According to B3LYP, In$_{2}$N$_{7}$Sc$_{5}$ (C2/m) ((010) plane strained biaxially by +1.6%) has a calculated VBM–CBM gap of 2.37 eV. At the GFN1-xTB (tight binding) level, Bi$_{2}$GeTe$_{4}$ (R$\bar{3}$m) ((0001) plane strained biaxially by -3%) shows a lowest optical-branch frequency at the BZ center (negative for an imaginary mode) of -138.0 cm^-1. According to r²SCAN, ScGaN2 (R-3m) has an average volume per atom of 10.4 Å³/atom. According to PBE, AlC$_{4}$CrTi$_{6}$ (P$\bar{6}$m2) ((0001) plane strained biaxially by -0.5%) has an average volume per atom of 12.4 Å³/atom. At the LDA level, ordered Hf$_{0.25}$Zr$_{0.25}$Ti$_{0.5}$Se$_{2}$ (P3m1) shows a D(E) averaged from about 0.4 eV below to about 0.4 eV above E$_{F}$ of 0.309 states/eV per atom. According to PET-OMat-S (machine-learned potential), CuO$_{4}$Sr$_{2}$ (I4/mmm) (-3% strain applied along the [001] axis) has an energy relative to the unstrained structure of 7.333 meV per atom and a uniaxial stress (+ tensile, − compressive) of -6.125 GPa. According to HSE06, ordered Lu$_{2}$CTe$_{0.5}$Se$_{0.5}$ (R3m) (lattice parameters set to In$_{4}$C$_{2}$TeSe values) has a calculated minimum vertical band gap of 0.630 eV. At the PBEsol level, ordered Cd$_{0.75}$Zn$_{0.25}$Se (P3m1) ((0001) plane strained biaxially by -0.75%) shows a conduction-band effective mass of 0.06 mₑ. At the PBEsol level, C$_{2}$SnTi (R$\bar{3}$m) shows a ΔE$_{f}$ of 0.42 eV/atom. According to HSE03, Ba$_{2}$LaNbO$_{6}$ (C2/m) ((010) plane strained biaxially by -2.4%) has a calculated VBM–CBM gap of 4.34 eV. According to MS2, ordered MoS$_{0.5}$SeTe$_{0.5}$ (P3m1) ([11$\bar{2}$0]–[0001] shear strain: +6.75%) has a calculated minimum vertical band gap of 0.752 eV. According to LDA, ordered W$_{0.5}$Mo$_{0.5}$PI (Pmc2$_{1}$) ((010) plane strained biaxially by -4.5%) has a calculated VBM–CBM gap of 0.00 eV. At the MACE-MPA-0 (machine-learned potential) level, ordered Ga$_{0.5}$Al$_{0.25}$In$_{0.25}$As$_{0.75}$Sb$_{0.25}$ (Pmm2) ((010) plane strained biaxially by -4.5%) shows an average volume per atom of 25.0 Å³/atom. According to r²SCAN, BaAl2 (Fd-3m) has a lowest optical-branch frequency at the BZ center (negative for an imaginary mode) of 98.90 cm^-1. Measurements on NTi (Fm-3m) find a shear modulus of 192 GPa (cubic), a Young's modulus of 350 GPa, a C11 of 625 GPa (cubic), a C12 of 165 GPa (cubic), a C44 of 163 GPa (cubic) and a Poisson's ratio of 0.25. At the PET-OMat-S (machine-learned potential) level, osbornite (NTi) shows a modulus of rigidity (Hill average) of 153.3 GPa, a Young's modulus (Voigt–Reuss–Hill average) of 388.6 GPa, an elastic modulus C$_{11}$ of 531.1 GPa, an elastic modulus C$_{12}$ of 151.8 GPa, an elastic modulus C$_{44}$ of 133.0 GPa and an isotropic Poisson ratio (VRH) of 0.267. At the PBE level, H$_{2}$O$_{6}$TeZr (R$\bar{3}$) shows a ΔE$_{f}$ of -1.46 eV/atom. At the rev-vdW-DF2 level, MoNbS$_{8}$W$_{2}$ (P3m1) (external pressure of 1 GPa) shows a calculated VBM–CBM gap of 0.00 eV. At the MACE-MPA-0 (machine-learned potential) level, C$_{2}$O$_{3}$Zr$_{5}$ (R$\bar{3}$m) shows an average volume per atom of 12.7 Å³/atom. According to PET-OMAD-S (machine-learned potential), an atomically thin sheet of BrGe$_{2}$P (strained +2.4% along both in-plane axes) has an energy relative to the unstrained structure of 5.469 meV per atom and a mean normal membrane stress (tension positive) of 1.679 N/m. According to optB86b-vdW, ordered SnS$_{1.5}$Se$_{0.5}$ (P$\bar{3}$m1) (remark: doubtful: it includes the strain energy of another functional's geometry) has a ΔE$_{f}$ of -0.22 eV/atom. At the RPBE level, MgO$_{3}$Zn$_{2}$ (Cm) shows a conduction-band effective mass of 0.22 mₑ. At the PBEsol level, SnHfSiO6 (P1) shows a ΔE$_{f}$ of -2.56 eV/atom. At the revTPSS level, an atomically thin sheet of AsBiSe$_{2}$Te shows an E$_{vac}$ − E$_{CBM}$ of 4.82 eV. At the rev-vdW-DF2 level, hexagonal ReWSe$_{2}$Te$_{2}$ (P$\bar{6}$m2) shows a D(E) averaged from about 0.2 eV below to about 0.2 eV above E$_{F}$ of 0.434 states/eV per atom.